Compound	Space group	System	Theory	Remark	Result
rutile SnO2	P42/mnm	Al on the Sn site adjacent to Al on the Sn site, charge 0, spin 1, about C1 symmetry, nucleus: Al with 6 O at 1.84 to 2.12 Å, part of the defect, 2.12 Å from the atom with the most spin	DD-PBE0 on HSE06 geometries	the isotropic part lacks core polarization	²⁷Al Fermi contact coupling A_iso -12.6 MHz; ²⁷Al dipolar hyperfine coupling b (A∥ = a_iso + 2b) -0.43 MHz
4H-SiC	P63mc	Ga on Si's site next to a vacancy of C, 4H polytype, charge 0, spin 1/2, on the hexagonal site of Si and the quasi-cubic site of C, about Cs symmetry	DD-PBE0 on HSE06 geometries	-	integrated spin density summed over all C sites 0.27 electrons; integrated spin density summed over all Ga sites 0.02 electrons; integrated spin density summed over all Si sites 0.71 electrons
NH2/NH-terminated β-Si3N4(0001) (6.0 NH2/nm², 6.0 NH/nm²)	-	etch step (*N)2(*NH)SnF + HCl(g) → (*N)2SnClF···*NH2 (HCl adding across the Sn-N back bond (to *NH); Sn in place of the reacting Si atom), 1.50 nm² cell	r2SCAN+rVV10	-	shift in the out-of-plane dipole per cell relative to the pre-step surface (positive toward vacuum, after reaction and loss of any volatile product) -0.32 e Å
α-Al2O3	-	Ge on the Al site adjacent to F on the O site, in its lowest form at each charge	r2SCAN	not checked against measurements	relaxation volume ΔV_rel of the 0 charge state 11.6 Å^3; biaxial strain coefficient of the formation energy, (001) plane, tensile strain positive, charge state q = 0 -352 meV/%; dE_f/dε for uniaxial stress ∥ [100] (ε > 0 in tension, q = 0, min. over orientations) -144 meV/%; strain derivative of the defect formation energy for uniaxial stress along [100] (tensile strain positive), charge state 0, maximum over defect orientations -112 meV/%
α-quartz SiO2	P3221	F at an interstitial site adjacent to Hf on the Si site, net spin 1 μB at charge 0 and 0 μB at charge -1, in a metastable form at charge 0	r2SCAN	from an extrapolated curve; such barriers missed their lab check, and real ones can be far lower	classical hole trapping barrier from configuration-coordinate potential energy curves, defect charge -1 before capture 0.01 eV
metathesis reaction ZnCl2 + SiH(CH3)3 → ZnHCl + SiCl(CH3)3 in the gas phase	-	-	PW6B95-D3(BJ)//ωB97X-D3(BJ)	not checked against measurements	ΔH‡(298 K) relative to separated reactants on the singlet surface 72.0 kJ mol⁻¹
cubic TaC	Fm-3m	Nb impurity, rich limits set by the pure elements or spontaneous vacancies, ignoring other compounds	RPBE on r2SCAN geometries	not checked against measurements	Ta-rich equilibrium activation enthalpy of interstitial diffusion, with its most stable site as the zero of energy 12.65 eV; C-rich equilibrium activation enthalpy of interstitial diffusion, with its most stable site as the zero of energy 13.07 eV
monoclinic HfO2(001) after amination, with bridge-bonded NH2 at 3.8 nm⁻² and bridge-bonded OH at 3.8 nm⁻²	-	O atom (bonded to C, and to Hf of the surface; accepting an H bond from O) of intact adsorbed hexafluoroacetylacetone (enol), coverage 0.95 per nm²	PBEsol ΔSCF on r2SCAN+rVV10 geometries	its lab check passed, but had no case like this; the surface is metastable, as it has a lower form; at best metastable, as a reacted form is lower; a bond of the surface opens	O 1s binding energy (referenced to the vacuum level of the adsorbate-free surface, calibrated to one measured line) 535.51 eV; O 1s CLS relative to the substrate component 0.70 eV
SiHCl2 adsorbed on Si-terminated PtSi(011) (axes b < a < c) precovered with 4.4 PF3 per nm²	-	1.58 nm² cell	r2SCAN+rVV10//rev-vdW-DF2	the same calculation in rev-vdW-DF2 missed its lab check on clean surfaces; the surface itself rearranges; the layer rearranges into a higher form than its reference, and a lower one may exist; an adsorbed state may be short-lived; the layer has a lower arrangement that the search missed; the search may have missed a lower arrangement of the layer	formation energy (gas-phase references: HCl, SiH4, H2) -2.31 eV; weakening of adsorption relative to the clean surface (positive if weaker) 0.54 eV
a-GaZnO (Ga:Zn = 1:5)	-	O atom (neighbours Zn at 1.87 Å (which has 4 O), Ga at 1.87 Å (3 O), Zn at 1.91 Å (4 O); 2.42 Å from the defect) at an O vacancy (charge 0; the missing O was bonded to 1 Ga and 3 Zn; nearest metals Ga at 1.5 Å, Zn at 1.6 Å, Zn at 2.7 Å, Zn at 2.8 Å and Zn at 3.1 Å)	LAK with a full core hole on r2SCAN geometries	such values missed their lab check; a learned potential made the glass	E_onset(with defect) − E_onset(without defect) for the same atom's O K-edge absorption -0.53 eV; O K-edge NEXAFS centroid shift referenced to the same atom without the defect 0.33 eV
Ga2O3 with an amorphous structure	-	O atom (neighbours Ga at 1.84 Å (which has 5 O), Ga at 1.93 Å (5 O), Ga at 1.94 Å (5 O)), defect-free, quenched sample 5	r2SCAN	not checked against measurements; a learned potential made the glass	ΔEB(O 1s, initial state) with respect to the pristine-film O average -0.58 eV
Si-terminated tetragonal MoSi2(112) with 9.7 CO per nm² preadsorbed plus adsorbed atomic Cl	-	1.24 nm² cell	rev-vdW-DF2	the surface itself rearranges; the layer rearranges into a lower form than its reference; the layer has a lower arrangement that the search missed; may include a further rebuilding of the surface	q_ads (Bader) -0.67 e; work function shift upon adsorption 0.02 eV; highest harmonic wavenumber of the adsorbate 324 1/cm
unsupported 6-cation-layer (001) slab cleaved from ferroelectric o-Hf0.5Zr0.5O2 (Pca21)	-	polar axis c, Hf and Zr in alternate planes, 1×2 cell, with 2 × (OH⁻ added on the positive face and H⁺ added on the negative face), doped with 2 In for Hf and 1 O vacancy per 53 Å² cell, dopants in the middle layers	r2SCAN+rVV10	not checked against measurements; sensitive to the arrangement of H; the k-mesh can miss a band edge	surface ionization energy at the positive end of the polarization 6.79 eV; ionization energy of the negative polar surface 7.09 eV; electron affinity of the positive polar surface 2.65 eV; electron affinity (EA) on the face with negative polarisation charge 2.95 eV; calculated band gap (counting any surface states) 4.14 eV
OsAl	Pm-3m	dissolved V, rich limits set by the pure elements or spontaneous vacancies, ignoring other compounds	r2SCAN	this method missed its lab check; this route is in doubt	equilibrium Ea for Os-vacancy-assisted diffusion from the ground-state site, Os-rich 5.44 eV; equilibrium activation energy for diffusion by the Al vacancy mechanism, relative to its most stable site (Os-rich limit) 7.12 eV; equilibrium activation energy for diffusion by the Os vacancy mechanism, relative to its most stable site (Al-rich limit) 2.80 eV; equilibrium Ea for Al-vacancy-assisted diffusion from the ground-state site, Al-rich 8.02 eV
oxygen vacancy near the interface of a HfO2/SiO2 bilayer on (001)-oriented Si0.5Ge0.5 strained to the lattice parameter of Si	-	0.3 Å into the Si0.5Ge0.5 from interface 1, the upper (001) face of Si0.5Ge0.5 against SiO2, total charge 0, reaction: Si-Si + HF → Si-F + H-Si	r2SCAN	one path at one site in one model; an end point may not be fully relaxed; more than one step, with one saddle converged; the path dips below its start; only H's modes are counted; not checked against measurements	change in forward barrier height due to zero-point energy, for hydrogen -0.161 eV; ZPE(TS) − ZPE(initial state), D isotope -0.114 eV; zero-point contribution to the barrier of the back reaction with hydrogen -0.071 eV; change in reverse barrier height due to zero-point energy, D case -0.051 eV; change in reaction energy due to zero-point energy, for hydrogen -0.090 eV; zero-point vibrational energy (ZPVE) correction to the energy of reaction, deuterium case -0.064 eV
substitutional C on the N site near the interface of Si3N4 on the polar faces of GaN	-	1.4 Å into the GaN from interface 1, the Ga face, (0001), of GaN against Si3N4	TASK	one site in one model; the same calculation in HSE06 missed its lab check	ε(+1/0) − E_VBM, GaN 0.09 eV; ε(0/-1) − E_VBM, GaN 0.64 eV
clean Cu(111) surface	-	one impact of a neutral 50 eV Ar atom, incident along the normal, on a line that passes 1.39 Å from Cu at the top and 1.43 Å from Cu at the top, slab at 0 K, depths below the host's highest atom, negative above it	r2SCAN molecular dynamics	one trajectory, not a mean	E_kin of the slab at 29.2 fs 15.55 eV; E_kin of the slab at 38.8 fs 26.44 eV; E_kin of the slab at 70.4 fs 28.28 eV; E_kin of the slab at 108.5 fs 15.67 eV; E_kin of the slab at 126.2 fs 11.82 eV; E_kin of the slab at 160.7 fs 11.77 eV
wurtzite GaN	P63mc	Si on the Ga site adjacent to Mn on the Ga site, charge 0, spin 5/2, about Cs symmetry, nucleus: Ga with 4 N at 1.91 to 1.96 Å, 3.18 Å from the atom with the most spin	r2SCAN on HSE06 geometries	the isotropic part lacks core polarization; in a test radical the isotropic part was over 25% off the all-electron value	⁶⁹Ga isotropic hyperfine coupling 10.2 MHz; dipolar hyperfine coupling T(⁶⁹Ga) (A∥ = A_iso + 2T) 0.64 MHz
neutral hydrolysis of the Hf–N bond of Hf(OH)3-NH2 (a model cluster for the oxidized hafnium nitride surface) in water	-	3 further explicit waters, in pure water, hydrolysis	PBE0-D3(BJ)/SMD//B3LYP-D4	this method missed its lab check; includes the metal's uptake of water; the metal may hold too few waters	ΔGRC relative to isolated reactants (T = 25 °C) -108.6 kJ mol⁻¹; relative Gibbs free energy of the Hf–N cleavage TS at 25 °C (separated reactants = 0) -55.4 kJ mol⁻¹; relative Gibbs energy of the post-reaction complex (25 °C, separated reactants as zero) -94.6 kJ mol⁻¹
cubic ordered AlSb0.75As0.25	P-43m	Au at an interstitial site, an ordered alloy, in the growth that favours it most, with chemical potentials relative to the elements of -0.42 eV for Au	r2SCAN+rVV10 with HSE06 band edges	a lower state may be missing; the defect may not keep this charge in a larger cell; not checked against measurements	E_f(q = +2, EF = E_VBM) 1.79 eV
gas-phase dissociative electron attachment e⁻ + Sc(tBu)Cl2 → Sc(tBu)Cl⁻ (rearranged) + Cl	-	-	r2SCAN-D4//ωB97X-D3(BJ)	not checked against measurements	minimum energy thermochemically required for the reaction at 0 K 4.52 eV
In-Ga-Zn oxide (amorphous, 2:1:3 metal atomic ratio)	-	O atom (bonded to 3 In; to 3 In and 1 Zn without the defect; 3.37 Å from the defect) at an O vacancy with one H 3.6 Å away (charge -1; as H on metal; the missing O was bonded to 1 In, 2 Ga and 1 Zn; the metals nearest to the vacant site are Ga at 1.3 Å, In at 1.7 Å, Zn at 2.7 Å, Ga at 3.1 Å and Zn at 3.3 Å)	LAK on r2SCAN geometries	such values missed their lab check; a learned potential made the glass; metals trap two of the electrons, and in HSE06 such forms are almost never as stable as charge +1	nuclear quadrupole coupling constant C_Q of ¹⁷O 3.11 MHz
H2 adsorbate on the Ti-terminated face of bare TiN(111)	-	coverage 1.08 per nm², intact	r2SCAN+rVV10	the slab's magnetism is unchecked; the slab's magnetism is probably much exaggerated; at best metastable, as a reacted form is lower in r2SCAN+rVV10	slab deformation energy 0.01 eV; deformation energy of the adsorbate 0.20 eV; ΔE_int of the deformed adsorbate and slab -0.71 eV; nonlocal dispersion contribution to the adsorption energy -0.06 eV; ΔZPVE upon adsorption 0.08 eV; highest harmonic vibrational frequency of the adsorbate 2560 1/cm
InAlP2	P-4m2	Ti on In's site	r2SCAN with HSE06 band edges	less sure for a partly filled d or f shell; this method missed its lab check	E(+/0) - E_VBM 0.96 eV; E_CBM - E(+/0) 1.31 eV; E(0/−) - E_VBM 1.85 eV; E_CBM - E(0/−) 0.42 eV